DFT results

Q: What does SevenNet-0 (machine-learned potential) give for trigonal Co3Cu4Pt (No. 156)?
A: The lowest zone-center optical phonon frequency (negative if imaginary) is 28.85 cm-1.

Q: What does r2SCAN meta-GGA give for tetragonal NaBiS2 (No. 141) (biaxial ε∥ = +2%, (001) plane)?
A: The hole eff. mass (directional harmonic avg.) is 0.191 mₑ, the strain energy is 8.757 meV per atom and the average in-plane stress (tensile positive) is 2.941 GPa.

Task: estimate the GFN1-xTB (tight binding) result for cubic SnGe (No. 216) (at 4 gigapascals).
Answer: bulk modulus B 83 GPa

Q: What does r2SCAN meta-GGA give for orthorhombic TaRuIrCo (No. 47) (biaxial ε∥ = -1%, (100) plane)?
A: The density of states N(E) averaged over approximately EF ± 0.2 eV is 0.738 states/eV per atom, the average Fermi velocity is 4.300 10⁵ m/s, the strain energy is 3.555 meV per atom and the average in-plane stress (tensile positive) is -4.209 GPa.

Task: estimate the DFT (PBEsol) result for tetragonal Ba2ZrTiO6 (No. 99) (initialized in the P4mm phase).
Answer: ΔHf -3.31 eV/atom

Q: What does DFT (PBEsol) give for trigonal BeZn2S2Se (No. 156)?
A: The cell volume per atom is 18.6 Å³ per atom.

Q: What does MACE-MPA-0 (machine-learned potential) give for monoclinic Pt2Ni2SiGe3 (No. 6) (+3.38% shear deformation between [001] and [010])?
A: The strain energy is 2.378 meV per atom and the shearing stress (τ) is 1.500 GPa.

Task: estimate the PET-OMat-S (machine-learned potential) result for HgZnSeTe (P3m1) (+1.5% biaxial strain in the (11-20) plane).
Answer: strain energy 3.132 meV per atom and average in-plane stress (tensile positive) 1.098 GPa

Q: What does DFT (PBE) give for trigonal Zr4Mo2CN (No. 164)?
A: The lattice constant a is 3.187 Å, the c is 14.77 Å, the mass per unit volume is 7.452 g/cm³ and the mean nearest-neighbor separation is 2.454 Å.

Q: What does WC give for monoclinic Ba2Bi2O5 (No. 14) (remark: doubtful: it includes the strain energy of another functional's geometry)?
A: The ΔHf is -1.95 eV/atom.

Task: estimate the DFT-LDA result for monoclinic Ge4SSe2Te (No. 6) (uniaxially strained by -0.5% along [010]) (remark: doubtful: the k-points may have missed a band edge, or a crossing of bands).
Answer: calculated direct gap Eg,dir 0.678 eV

Task: estimate the DFT (PBEsol) result for trigonal Ti2NbCN2 (No. 164) (biaxial ε∥ = -3%, (0001) plane) (remark: doubtful: the k-mesh, or the interpolation on it, may be too coarse).
Answer: density of states N(E) averaged over approximately EF ± 0.2 eV 0.370 states/eV per atom

Q: What does DFT (PBEsol) give for monoclinic Zr2V2WRe (No. 12)?
A: The density of states N(E) averaged over approximately EF ± 0.2 eV is 0.803 states/eV per atom.

Q: What does DFT (PBEsol) give for Na2CoPbO4 (C2/m)?
A: The cell volume per atom is 12.2 Å³ per atom.

Q: What does DFT (PBEsol) give for trigonal InGaSb2 (No. 156)?
A: The lowest zone-center optical phonon frequency (negative if imaginary) is 30.76 cm-1.

Task: estimate the DFT (PBEsol) result for monoclinic Sc2AsN (No. 8).
Answer: mean radius of the first coordination shell around the scandium site 2.125 Å

Q: What does r2SCAN meta-GGA give for tetragonal Zr2Ir3Pt3B2 (No. 99)?
A: The ΔHf is -0.69 eV/atom.

Task: estimate the r2SCAN meta-GGA result for TaNbSb2O10 (Pm).
Answer: cell volume per atom 13.7 Å³ per atom

Task: estimate the r2SCAN meta-GGA result for trigonal NiAgIn (No. 156).
Answer: density of states N(E) averaged over approximately EF ± 0.4 eV 0.481 states/eV per atom

Task: estimate the vdW-DF2 result for a free-standing 2D crystal of MnBi2Se2Te2.
Answer: conduction band minimum below the vacuum level 5.05 eV

Q: What does r2SCAN meta-GGA give for trigonal TaMoN (No. 156)?
A: The calculated band gap Eg is 0.00 eV.

Q: What does DFT (PBE) give for tetragonal La2RuNi3Si4 (No. 99)?
A: The net magnetization is 0.00 μB per atom.

Q: What does DFT (PBE) give for rhombohedral BiFeO3 (R3c) (-1.5% biaxial strain in the (0001) plane) (remark: not the ground state)?
A: The lattice constant a is 5.487 Å, the c is 14.00 Å, the mass per unit volume is 8.542 g/cm³, the mean nearest-neighbor separation is 2.048 Å, the minimum first-shell coordination distance d_min of Bi is 2.363 Å and the maximum distance from Bi to its first-shell neighbors is 2.457 Å.
Measurements on unstrained BiFeO3 (rhombohedral R3c) find a = 5.58, c = 13.874 Å (powder, XRD Rietveld) and a density of 8.33 g/cm³ (powder, X-ray density, XRD Rietveld).

Q: What does HSE06 hybrid DFT give for SnSiO4 (P2) (on the lattice of TiSiO4)?
A: The calculated direct gap Eg,dir is 4.620 eV.

Task: estimate the DFT-LDA result for trigonal VNbN2 (No. 164).
Answer: calculated band gap Eg 0.00 eV

Task: estimate the DFT (PBE) result for BaCuIrAs2 (I-4m2).
Answer: cell volume per atom 21.9 Å³ per atom

Q: What does PBE+D3(BJ) give for CrB-type CaSi (No. 63)?
A: The density of states N(E) averaged over approximately EF ± 0.2 eV is 0.427 states/eV per atom.

Task: estimate the DFT (PBEsol) result for rock-salt YN (No. 225).
Answer: polycrystalline longitudinal sound velocity 7.576 km/s, transverse elastic wave velocity in the polycrystal 4.645 km/s and Debye temperature ΘD from the average sound velocity 628.8 K

Q: What does DFT-LDA give for hexagonal TaWS4 (No. 187)?
A: The density of states N(E) averaged over approximately EF ± 0.2 eV is 0.390 states/eV per atom.

Q: What does DFT-LDA give for a sheet of Ga2SeS (remark: doubtful)?
A: The conduction band minimum below the vacuum level is 3.82 eV.

Task: estimate the DFT (PBEsol) result for trigonal Cd4HgS5 (No. 156).
Answer: cell volume per atom 25.0 Å³ per atom

Q: What does r2SCAN meta-GGA give for rhombohedral Fe2HfTiO6 (No. 146) (at 4.5 gigapascals)?
A: The net magnetization is 0.42 μB per atom.